Calculations on LuNi2Si2 in I4/mmm (averaged over orientations, single crystal with fully diffuse surfaces) with PBEsol + a Boltzmann size-effect model (remark: not checked against measurements; its bulk resistivity comes from a calculation that missed its lab check) yield a thin-film resistivity at 295 K (5 nm thick) of 27.2 μΩ cm, a thin-film resistivity at 295 K (10 nm thick) of 22.1 μΩ cm, a thin-film resistivity at 295 K (20 nm thick) of 19.4 μΩ cm and a thin-film resistivity at 295 K (50 nm thick) of 17.8 μΩ cm. Calculations on CrB-type YSi ((101)-oriented single crystal, current in the (101) plane at 90° to [10-1], completely diffuse boundary scattering at the surfaces) with r2SCAN + a Boltzmann size-effect model (remark: not checked against measurements; its bulk resistivity comes from a calculation that missed its lab check) yield a thin-film resistivity at 295 K (5 nm thick) of 86.9 μΩ cm, a thin-film resistivity at 295 K (10 nm thick) of 61.3 μΩ cm and a thin-film resistivity at 295 K (20 nm thick) of 48.7 μΩ cm. With r2SCAN + a Boltzmann size-effect model, we obtain for BiPd in P63/mmc (single-crystalline, (10-11) top surface, I ∥ [-12-10], specularity parameter p = 0 at all surfaces) (remark: not checked against measurements; its bulk resistivity comes from a calculation that missed its lab check) a thin-film resistivity at 295 K (5 nm thick) of 20.9 μΩ cm, a thin-film resistivity at 295 K (10 nm thick) of 15.6 μΩ cm and a thin-film resistivity at 295 K (20 nm thick) of 13.0 μΩ cm. Calculations on YPd in Cmcm ((110) top surface, current in that plane and perpendicular to [001], single crystal with fully diffuse surfaces) with r2SCAN + a Boltzmann size-effect model (remark: not checked against measurements; its bulk resistivity comes from a calculation that missed its lab check) yield a thin-film resistivity at 295 K (5 nm thick) of 43.5 μΩ cm, a thin-film resistivity at 295 K (10 nm thick) of 34.5 μΩ cm and a thin-film resistivity at 295 K (20 nm thick) of 29.9 μΩ cm. With r2SCAN + a Boltzmann size-effect model, we obtain for SnP in I4mm ((100)-oriented single crystal, current in the (100) plane at 90° to [010], completely diffuse boundary scattering at the surfaces) (remark: not checked against measurements; its bulk resistivity comes from a calculation that missed its lab check) a thin-film resistivity at 295 K (5 nm thick) of 182 μΩ cm, a thin-film resistivity at 295 K (10 nm thick) of 116 μΩ cm and a thin-film resistivity at 295 K (20 nm thick) of 81.4 μΩ cm. Calculations on CrB-type ScSi (single-crystalline, (001) top surface, I ∥ [100], specularity parameter p = 0 at all surfaces) with r2SCAN + a Boltzmann size-effect model (remark: not checked against measurements; its bulk resistivity comes from a calculation that missed its lab check) yield a thin-film resistivity at 295 K (5 nm thick) of 116 μΩ cm, a thin-film resistivity at 295 K (10 nm thick) of 82.3 μΩ cm and a thin-film resistivity at 295 K (20 nm thick) of 64.2 μΩ cm. Calculations on AlWB MAB phase ((100)-oriented single crystal, current in the (100) plane at 90° to [001], completely diffuse boundary scattering at the surfaces) with r2SCAN + a Boltzmann size-effect model (remark: not checked against measurements; its bulk resistivity comes from a calculation that missed its lab check) yield a thin-film resistivity at 295 K (5 nm thick) of 135 μΩ cm, a thin-film resistivity at 295 K (10 nm thick) of 97.9 μΩ cm and a thin-film resistivity at 295 K (20 nm thick) of 77.2 μΩ cm. Calculations on δ-Ga3Ni5 ((011)-oriented top face, current lying in the (011) plane and normal to [100], single-crystalline, specularity p = 0, a axis shorter than b) with r2SCAN + a Boltzmann size-effect model (remark: not checked against measurements; its bulk resistivity comes from a calculation that missed its lab check) yield a thin-film resistivity at 295 K (5 nm thick) of 30.1 μΩ cm, a thin-film resistivity at 295 K (10 nm thick) of 23.2 μΩ cm and a thin-film resistivity at 295 K (20 nm thick) of 19.4 μΩ cm. With r2SCAN + a Boltzmann size-effect model, we obtain for RuScSi in Pnma ((011)-oriented single crystal, current in the (011) plane at 90° to [100], completely diffuse boundary scattering at the surfaces) (remark: not checked against measurements; its bulk resistivity comes from a calculation that missed its lab check) a thin-film resistivity at 295 K (5 nm thick) of 76.7 μΩ cm, a thin-film resistivity at 295 K (10 nm thick) of 69.1 μΩ cm and a thin-film resistivity at 295 K (20 nm thick) of 65.6 μΩ cm. With r2SCAN + a Boltzmann size-effect model, we obtain for Co2ScSi2 in I4/mmm ((110)-oriented single crystal, current in the (110) plane at 90° to [1-10], completely diffuse boundary scattering at the surfaces) (remark: not checked against measurements; its bulk resistivity comes from a calculation that missed its lab check) a thin-film resistivity at 295 K (5 nm thick) of 16.1 μΩ cm, a thin-film resistivity at 295 K (10 nm thick) of 12.8 μΩ cm and a thin-film resistivity at 295 K (20 nm thick) of 10.9 μΩ cm. With r2SCAN + a Boltzmann size-effect model, we obtain for NiB in Cmcm ((100) top surface, current along [001], single crystal with fully diffuse surfaces) (remark: not checked against measurements; its bulk resistivity comes from a calculation that missed its lab check) a thin-film resistivity at 295 K (5 nm thick) of 15.2 μΩ cm, a thin-film resistivity at 295 K (10 nm thick) of 12.0 μΩ cm and a thin-film resistivity at 295 K (20 nm thick) of 10.1 μΩ cm. Calculations on Ga2PtLi in Fm-3m (monocrystalline, zero surface specularity, mean over crystallographic orientations) with PBEsol + a Boltzmann size-effect model (remark: not checked against measurements; its bulk resistivity comes from a calculation that missed its lab check) yield a thin-film resistivity at 295 K (5 nm thick) of 20.0 μΩ cm, a thin-film resistivity at 295 K (10 nm thick) of 15.0 μΩ cm, a thin-film resistivity at 295 K (20 nm thick) of 12.3 μΩ cm and a thin-film resistivity at 295 K (50 nm thick) of 10.6 μΩ cm. Calculations on Al5W in P6322 ((11-20) top surface, current in that plane and perpendicular to [1-100], single crystal with fully diffuse surfaces) with r2SCAN + a Boltzmann size-effect model (remark: not checked against measurements; its bulk resistivity comes from a calculation that missed its lab check) yield a thin-film resistivity at 295 K (5 nm thick) of 45.3 μΩ cm, a thin-film resistivity at 295 K (10 nm thick) of 30.5 μΩ cm and a thin-film resistivity at 295 K (20 nm thick) of 22.0 μΩ cm. Calculations on FeB-type TiSi in Pnma ((110) top surface, current in that plane and perpendicular to [001], single crystal with fully diffuse surfaces) with r2SCAN + a Boltzmann size-effect model (remark: not checked against measurements; its bulk resistivity comes from a calculation that missed its lab check) yield a thin-film resistivity at 295 K (5 nm thick) of 48.7 μΩ cm, a thin-film resistivity at 295 K (10 nm thick) of 35.3 μΩ cm and a thin-film resistivity at 295 K (20 nm thick) of 28.0 μΩ cm. With RPBE + a Boltzmann size-effect model, we obtain for phi-In2Ag (monocrystalline, zero surface specularity, mean over crystallographic orientations) (remark: not checked against measurements; its bulk resistivity comes from a calculation that missed its lab check) a thin-film resistivity at 295 K (5 nm thick) of 26.3 μΩ cm, a thin-film resistivity at 295 K (10 nm thick) of 21.2 μΩ cm, a thin-film resistivity at 295 K (20 nm thick) of 18.5 μΩ cm and a thin-film resistivity at 295 K (50 nm thick) of 17.0 μΩ cm. With RPBE + a Boltzmann size-effect model, we obtain for CoW2B2 in Immm (monocrystalline, zero surface specularity, mean over crystallographic orientations) (remark: not checked against measurements; its bulk resistivity comes from a calculation that missed its lab check) a thin-film resistivity at 295 K (5 nm thick) of 31.6 μΩ cm, a thin-film resistivity at 295 K (10 nm thick) of 25.7 μΩ cm, a thin-film resistivity at 295 K (20 nm thick) of 22.7 μΩ cm and a thin-film resistivity at 295 K (50 nm thick) of 21.1 μΩ cm. Calculations on Ag5Sr in P6/mmm (single-crystalline, (10-10) top surface, I ∥ [0001], specularity parameter p = 0 at all surfaces) with r2SCAN + a Boltzmann size-effect model (remark: not checked against measurements; its bulk resistivity comes from a calculation that missed its lab check) yield a thin-film resistivity at 295 K (5 nm thick) of 10.1 μΩ cm, a thin-film resistivity at 295 K (10 nm thick) of 7.52 μΩ cm and a thin-film resistivity at 295 K (20 nm thick) of 6.08 μΩ cm. Calculations on ReBe2 in P63/mmc (averaged over orientations, single crystal with fully diffuse surfaces) with PBEsol + a Boltzmann size-effect model (remark: not checked against measurements; its bulk resistivity comes from a calculation that missed its lab check) yield a thin-film resistivity at 295 K (5 nm thick) of 24.7 μΩ cm, a thin-film resistivity at 295 K (10 nm thick) of 19.8 μΩ cm, a thin-film resistivity at 295 K (20 nm thick) of 17.3 μΩ cm and a thin-film resistivity at 295 K (50 nm thick) of 15.9 μΩ cm. With r2SCAN + a Boltzmann size-effect model, we obtain for CrB-type HfAl in Cmcm ((100) top surface, current in that plane and perpendicular to [001], single crystal with fully diffuse surfaces) (remark: not checked against measurements; its bulk resistivity comes from a calculation that missed its lab check) a thin-film resistivity at 295 K (5 nm thick) of 67.7 μΩ cm, a thin-film resistivity at 295 K (10 nm thick) of 55.9 μΩ cm and a thin-film resistivity at 295 K (20 nm thick) of 49.6 μΩ cm. Calculations on SnAgLi2 in F-43m (monocrystalline, zero surface specularity, mean over crystallographic orientations) with r2SCAN + SOC + a Boltzmann size-effect model (remark: not checked against measurements; its bulk resistivity comes from a calculation that missed its lab check) yield a thin-film resistivity at 295 K (5 nm thick) of 20.9 μΩ cm, a thin-film resistivity at 295 K (10 nm thick) of 15.4 μΩ cm, a thin-film resistivity at 295 K (20 nm thick) of 12.3 μΩ cm and a thin-film resistivity at 295 K (50 nm thick) of 10.5 μΩ cm. Calculations on NiSi in Pmmn (averaged over crystal orientations, single-crystalline, specularity p = 0, a axis shorter than b) with RPBE + a Boltzmann size-effect model (remark: not checked against measurements; its bulk resistivity comes from a calculation that missed its lab check) yield a thin-film resistivity at 295 K (5 nm thick) of 23.5 μΩ cm, a thin-film resistivity at 295 K (10 nm thick) of 17.4 μΩ cm, a thin-film resistivity at 295 K (20 nm thick) of 14.0 μΩ cm and a thin-film resistivity at 295 K (50 nm thick) of 12.0 μΩ cm. With r2SCAN + a Boltzmann size-effect model, we obtain for ScGe2 in Cmcm ((100) top surface, current in that plane and perpendicular to [001], single crystal with fully diffuse surfaces) (remark: not checked against measurements; its bulk resistivity comes from a calculation that missed its lab check) a thin-film resistivity at 295 K (5 nm thick) of 51.3 μΩ cm, a thin-film resistivity at 295 K (10 nm thick) of 41.1 μΩ cm and a thin-film resistivity at 295 K (20 nm thick) of 35.9 μΩ cm. With r2SCAN + a Boltzmann size-effect model, we obtain for MgAg2In in Fm-3m ((001) top surface, current along [110], single crystal with fully diffuse surfaces) (remark: not checked against measurements; its bulk resistivity comes from a calculation that missed its lab check; the lattice has imaginary phonons at 295 K in one or more functionals) a thin-film resistivity at 295 K (5 nm thick) of 18.0 μΩ cm, a thin-film resistivity at 295 K (10 nm thick) of 12.8 μΩ cm and a thin-film resistivity at 295 K (20 nm thick) of 9.67 μΩ cm. Calculations on Ga2Au in Fm-3m (monocrystalline, zero surface specularity, mean over crystallographic orientations) with PBEsol + a Boltzmann size-effect model (remark: not checked against measurements; its bulk resistivity comes from a calculation that missed its lab check) yield a thin-film resistivity at 295 K (5 nm thick) of 19.3 μΩ cm, a thin-film resistivity at 295 K (10 nm thick) of 14.5 μΩ cm, a thin-film resistivity at 295 K (20 nm thick) of 11.9 μΩ cm and a thin-film resistivity at 295 K (50 nm thick) of 10.4 μΩ cm.